[HSE06 on r2SCAN geometries] non-crystalline In-Ga oxide of metal composition In:Ga = 2:1, O atom (bonded to 3 In and 1 Ga at 1.85 to 2.36 Å) (the lower in coupling of 2 such), sample 3, generated by quenching, no defect introduced (remark: such values missed their lab check; a learned potential made the glass): nuclear quadrupole coupling constant C_Q of ¹⁷O = -2.70 MHz
[HSE06 on r2SCAN geometries] non-crystalline In-Ga oxide of metal composition In:Ga = 1:5, O atom (bonded to 3 Ga; 3.00 Å from the defect) at an O vacancy holding two H (charge +2; as one H on metal and a hydroxyl; the missing O was bonded to 3 Ga; nearest metals Ga at 1.8 Å, Ga at 2.1 Å, Ga at 2.1 Å, Ga at 3.1 Å and Ga at 3.6 Å) (remark: such values missed their lab check; a learned potential made the glass): nuclear quadrupole coupling constant C_Q of ¹⁷O = 2.54 MHz
[DFT-r2SCAN] non-crystalline Ga-Zn oxide of metal composition Ga:Zn = 5:1, O atom (bonded to 4 Ga at 1.88 to 2.04 Å), sample 3, generated by quenching, no defect introduced (remark: such values missed their lab check; a learned potential made the glass; the sign means little, as η is near 1): nuclear quadrupole coupling constant C_Q of ¹⁷O = 2.69 MHz, quadrupolar asymmetry parameter ηQ = 0.92
[DFT-r2SCAN] a-InGaZnO4 at a low density of 5.24 g/cm³, O atom (bonded to 2 In and 1 Ga; to 2 In and 2 Ga without the defect; 3.21 Å from the defect) at interstitial H (charge +1; as a hydroxyl; nearest metals Ga at 2.4 Å, Ga at 2.6 Å, In at 2.8 Å, In at 3.1 Å and Zn at 3.3 Å) (remark: such values missed their lab check; a learned potential made the glass; includes a lasting rearrangement of the glass): nuclear quadrupole coupling constant C_Q of ¹⁷O = -1.85 MHz, quadrupolar asymmetry parameter ηQ = 0.53
[HSE06 on r2SCAN geometries] amorphous 2:1:3 indium-gallium-zinc oxide, O atom (bonded to 2 In and 2 Zn at 1.98 to 2.13 Å), sample 6, generated by quenching, no defect introduced (remark: such values missed their lab check; a learned potential made the glass): nuclear quadrupole coupling constant C_Q of ¹⁷O = -2.95 MHz
[DFT-r2SCAN] amorphous 5:1:3 indium-gallium-zinc oxide, O atom (bonded to 1 In, 1 Ga and 1 Zn; 2.87 Å from the defect) at an O vacancy holding one H (charge +1; as H on metal; the missing O was bonded to 4 In; nearest metals In at 2.0 Å, In at 2.0 Å, In at 2.3 Å, In at 3.6 Å and In at 3.6 Å) (remark: such values missed their lab check; a learned potential made the glass): nuclear quadrupole coupling constant C_Q of ¹⁷O = -5.03 MHz, quadrupolar asymmetry parameter ηQ = 0.86
[LAK on r2SCAN geometries] non-crystalline In-Zn oxide of metal composition In:Zn = 1:1, O atom (bonded to 3 In; to 4 In without the defect; 2.03 Å from the defect) at an O vacancy holding two H (charge 0; as two H on metals; the missing O was bonded to 3 In; nearest metals In at 1.9 Å, In at 2.3 Å, In at 2.4 Å, Zn at 3.2 Å and Zn at 3.3 Å) (remark: such values missed their lab check; a learned potential made the glass; includes a lasting rearrangement of the glass): nuclear quadrupole coupling constant C_Q of ¹⁷O = 5.67 MHz
[LAK on r2SCAN geometries] amorphous In-Ga-Zn oxide (In:Ga:Zn = 4:1:1), O atom (bonded to 2 In and 1 Ga; 3.89 Å from the defect) at interstitial H (charge -1; as H on metal; nearest metals Zn at 1.8 Å, In at 1.8 Å, Zn at 3.2 Å, Ga at 3.4 Å and Ga at 3.7 Å) (remark: such values missed their lab check; a learned potential made the glass; usually not the lowest form at this charge; includes a lasting rearrangement of the glass): nuclear quadrupole coupling constant C_Q of ¹⁷O = 5.09 MHz